DFT results

1. AlCuAg (space group R3m, No. 160): PET-OMAD-S (machine-learned potential) lowest optical phonon frequency at Γ (imaginary shown as negative) 89.96 cm^-1
2. SnC2O6 (space group C2, No. 5): MACE-MPA-0 (machine-learned potential) lowest optical phonon frequency at Γ (imaginary shown as negative) 108.7 cm^-1
3. hexagonal close-packed magnesium, -2% biaxial strain parallel to (0001): EAM (force field) lowest optical phonon frequency at Γ (imaginary shown as negative) 106.5 cm^-1
4. Li2PTaO6 (space group R3): GGA-PBE lowest optical phonon frequency at Γ (imaginary shown as negative) 134.3 cm^-1
5. MnMgO2 (space group P3m1, No. 156): GGA-PBE (remark: not the ground state) lowest optical phonon frequency at Γ (imaginary shown as negative) 120.1 cm^-1
6. Ga2PdAu (space group Fm-3m, No. 225): MACE-MPA-0 (machine-learned potential) lowest optical phonon frequency at Γ (imaginary shown as negative) 56.82 cm^-1
7. CuPt-ordered Ga0.5Al0.5As: GGA-PBEsol lowest optical phonon frequency at Γ (imaginary shown as negative) 62.76 cm^-1
8. zincblende Si0.5Ge0.5, +1.5% biaxial strain parallel to (001): Tersoff (force field) lowest optical phonon frequency at Γ (imaginary shown as negative) 431.8 cm^-1
9. ordered In0.5Ga0.5As0.5Sb0.5 (space group Pmm2, No. 25), -1.5% biaxial strain parallel to (001): GGA-PBEsol lowest optical phonon frequency at Γ (imaginary shown as negative) 42.39 cm^-1
10. Sr2RuBiO6 (space group P4/mmm): SevenNet-l3i5 (machine-learned potential) lowest optical phonon frequency at Γ (imaginary shown as negative) -177.0 cm^-1
11. ordered MgS0.25Se0.25Te0.5 (space group P-42m, No. 111): PET-OMat-S (machine-learned potential) lowest optical phonon frequency at Γ (imaginary shown as negative) 56.49 cm^-1
12. alumina (space group R3m, No. 160), +0.75% biaxial strain parallel to (0001): GGA-PBEsol lowest optical phonon frequency at Γ (imaginary shown as negative) 222.8 cm^-1